Calculated properties

[PBEsol] Zr3AlC2 MAX phase (space group P63/mmc): ΔHf = -0.80 eV atom⁻¹
[r2SCAN+rVV10] tetragonal Cd4BeSe5 (space group I-4): ΔHf = -0.76 eV atom⁻¹
[r2SCAN] orthorhombic VFe14Ge (space group Cmmm): ΔHf = -0.05 eV atom⁻¹
[r2SCAN+rVV10] La2O (space group P4/mmm): ΔHf = -2.06 eV atom⁻¹
[r2SCAN] rhombohedral BePo (space group R3m), without spin polarization: ΔHf = -0.10 eV atom⁻¹
[r2SCAN] tetragonal La2Pd5Ge2 (space group P4/mmm): ΔHf = -0.85 eV atom⁻¹
[r2SCAN] triclinic Ag16Cd7MnSi8O32 (space group P1): ΔHf = -1.50 eV atom⁻¹
[r2SCANh] tetragonal YIn23Al8P32 (space group P-42m): ΔHf = -0.51 eV atom⁻¹
[r2SCAN+rVV10] orthorhombic Ba2InI (space group Cmcm): ΔHf = -1.08 eV atom⁻¹
[r2SCAN] orthorhombic MgNi2Si2 (space group Cmcm): ΔHf = -0.40 eV atom⁻¹
[r2SCAN] orthorhombic CaMgZn (space group Amm2): ΔHf = -0.18 eV atom⁻¹
[r2SCAN+rVV10] rhombohedral MnSn2Se4 (space group R-3m): ΔHf = -0.56 eV atom⁻¹
[r2SCAN] hexagonal RbSrBO3 (space group P6_3/mmc): ΔHf = -2.69 eV atom⁻¹
[r2SCAN+rVV10] orthorhombic HfZr2N (space group Cmc2_1): ΔHf = -1.07 eV atom⁻¹
[r2SCAN] tetragonal LaFeRhSi2 (space group I-4m2): ΔHf = -0.79 eV atom⁻¹
[r2SCAN] trigonal TiTaC2 (space group P-3m1): ΔHf = -0.85 eV atom⁻¹
[HSE06] monoclinic Zr2ON2 (space group C2/m): ΔHf = -2.21 eV atom⁻¹
[r2SCAN+rVV10] monoclinic CaCdSi2P4 (space group C2): ΔHf = -0.48 eV atom⁻¹
[r2SCAN] pyrochlore In2Ru2O7: ΔHf = -1.44 eV atom⁻¹
[r2SCAN] orthorhombic Mn11Sb8 (space group Pnma): ΔHf = -0.03 eV atom⁻¹
[r2SCAN] orthorhombic Ba2Rh2Sn (space group Immm): ΔHf = -0.45 eV atom⁻¹
[HSEsol] tetragonal InS (space group I4/mmm): ΔHf = -0.59 eV atom⁻¹ [expt.: InS (Pnnm): formation enthalpy -33.6 kcal/mol, or -0.729 eV/atom (298 K, combustion calorimetry)]
[HSE06] cubic ordered Mg0.25Cd0.75O (space group P-43m): ΔHf = -1.41 eV atom⁻¹
[r2SCAN+rVV10] wurtz-stannite Ag2CdSiS4: ΔHf = -0.56 eV atom⁻¹
[r2SCAN] ZnTi6N4 (space group R-3m): ΔHf = -1.52 eV atom⁻¹
[r2SCAN] LuSiB (space group P-6m2): ΔHf = -0.68 eV atom⁻¹
[HSE06] tetragonal CdP2: ΔHf = -0.20 eV atom⁻¹
[r2SCAN+rVV10] trigonal Y3H2 (space group P-3m1): ΔHf = -0.41 eV atom⁻¹
[r2SCAN+rVV10] orthorhombic Sr3InP3 (space group Pnma): ΔHf = -1.17 eV atom⁻¹
[HSE06] HfV2O6 (space group Pbcn): ΔHf = -2.92 eV atom⁻¹
[r2SCAN+U] UV2O6 (space group P-1): ΔHf = -2.95 eV atom⁻¹
[r2SCAN+rVV10] Cs2NaSbCl6 double perovskite (space group Fm-3m): ΔHf = -1.87 eV atom⁻¹